Q: What does rev-vdW-DF2 give for SrAuSi (P-6m2, no. 187)?
A: The lowest optical phonon at the zone centre (negative if imaginary) is 98.90 cm⁻¹.

Q: What does r2SCAN give for SrMgTi2O6 (Fm-3m, no. 225)?
A: The calculated band gap is 2.37 eV.

Task: estimate the vdW-DF3-opt1 result for Sc2RuCo (Fm-3m, no. 225).
Answer: density of states within about 0.2 eV of the Fermi level 0.571 states/eV per atom and mean Fermi velocity 5.609 10⁵ m/s

Task: estimate the PET-OMAD-S+D3(BJ) (machine-learned potential) result for InBrCl2 (P1, no. 1).
Answer: volume 26.5 Å³/atom

Q: What does HISS give for TaO (R-3m)?
A: The density of states within about 0.2 eV of the Fermi level is 0.344 states/eV per atom and the mean Fermi velocity is 9.714 10⁵ m/s.

Task: estimate the r2SCAN result for AlBN2 (Pmc21, no. 26) (under biaxial strain of -2.4% in the (100) plane).
Answer: lattice constant a 2.862 Å, lattice constant b 4.883 Å, lattice constant c 4.445 Å, density 3.518 g/cm³, mean distance to the nearest neighbour 1.639 Å and shortest distance from B to its first shell of neighbours 1.529 Å

Q: What does vdW-DF-C09 give for Cu3Pt (R-3m, no. 166)?
A: The density of states within about 0.2 eV of the Fermi level is 0.404 states/eV per atom and the mean Fermi velocity is 7.009 10⁵ m/s.

Q: What does optB88-vdW give for Cs2HfCl4Br2 (C2/m, no. 12)?
A: The formation energy is -2.27 eV/atom.

Task: estimate the MACE-MPA-0 (machine-learned potential) result for ZrCoGe (P4/nmm, no. 129).
Answer: lowest optical phonon at the zone centre (negative if imaginary) 118.4 cm⁻¹

Q: What does vdW-DF3-opt2 give for Ta2Nb2Au (C2/m)?
A: The density of states within about 0.4 eV of the Fermi level is 0.930 states/eV per atom and the energy of mixing from Ta4Au and Nb4Au in the I4/m structure is -2.259 meV/atom.

Q: What does PBEsol give for Li2PtO3 (C2/m, no. 12) (+2.25% strain along [100], no Poisson relaxation)?
A: The energy relative to the unstrained cell is 3.085 meV/atom and the uniaxial stress, positive in tension is 4.688 GPa.

Q: What does r2SCAN give for Sn3InN (Pm-3m, no. 221)?
A: The formation energy is 0.53 eV/atom.